Computed values

Calculations on Ag7Zn5Sn (Imm2) with r2SCAN yield a real relative permittivity (n² − k²) at 633 nm of -24 and an ε_2 at 633 nm of 29.
With r2SCAN, we obtain for ZrPd3Au4 intermetallic (No. 71) a density of states at the Fermi level with spin-orbit coupling of 0.30 per eV per atom.
Calculations on Y3PtAl3Sn2 intermetallic (No. 189) with r2SCAN yield a N_4d(E_F) of Y in states/(eV·Y atom) of 0.63, a N_5d(E_F) of Pt in states/(eV·Pt atom) of 0.40, a N_3p(E_F) of Al in states/(eV·Al atom) of 0.28, a N_5s(E_F) of Sn in states/(eV·Sn atom) of 0.036 and a N_5p(E_F) of Sn in states/(eV·Sn atom) of 0.18.
With r2SCAN+rVV10, we obtain for PbAlBrCl4 (No. 12) an effective mass of electrons along the crystallographic b axis of 0.27 m_0 and an effective electron mass at 9° to the [101] direction of 7.5 m_0.
With r2SCAN+rVV10 shifted to the HSE06 gap, we obtain for C2H6TeI2 (No. 15) a calculated absorption onset relative to the band gap of 0.12 eV, a lowest photon energy with direct absorption coefficient α_dir ≥ 10 μm⁻¹ of 2.41 eV, an α at 589 nm (direct transitions only) of 0.00 per μm and a theoretical maximum power conversion efficiency of a 0.5 μm thick solar cell from direct absorption of 15.4 %.
With r2SCAN+U, we obtain for Ni2O(SO4) (No. 141) an average volume per atom of 10.9 Å3/atom.
Calculations on Ni2TaAl (P63/mmc) with r2SCAN yield an intraband plasma frequency of 2.54 eV, a r.m.s. Fermi speed of 2.70 ×10⁵ m/s, an interconnect figure of merit ρλ of 23.7 ×10⁻¹⁶ Ω m², a minimum unscreened plasma frequency of 2.20 eV, an ω_p,max of 2.70 eV and a best-axis ρλ of 21.9 ×10⁻¹⁶ Ω m².
With r2SCAN, we obtain for the strontium indium silicide Sr5InSi2 (No. 140) a modulus of rigidity of 19.9 GPa, a modulus of elasticity in tension of 49.0 GPa, a negative ratio of transverse to axial strain of 0.23, a crystal density of 3.62 g/cm3, a B of 30.3 GPa and a universal elastic anisotropy (A_U) of 0.28.
With r2SCAN, we obtain for the copper titanium sulfide Cu2TiS3 (No. 9) an enthalpy of formation of -0.89 eV per atom.
With r2SCAN+rVV10, we obtain for CuS2BrO8 (No. 12) a magnetization of 0.003 T and a spin polarization at E_F of -2 %.
Calculations on Ba6P3O (No. 36) with r2SCAN+rVV10 yield an incompressibility of 30 GPa.
With r2SCAN+U, we obtain for Na3Cr(PO4)2 (C2/m) an elastic modulus c44 of 37.4 GPa, an elastic modulus c55 of 53.2 GPa, an elastic modulus c66 of 58.5 GPa, an elastic modulus c15 of 1.1 GPa, an elastic modulus c25 of 17.6 GPa and an elastic modulus c35 of 6.3 GPa.